r²SCAN+U+rVV10 gives a (010)-oriented surface of MnTlCsCl4 (space group P21/m, #11) a surface energy σ of 0.20 J m⁻².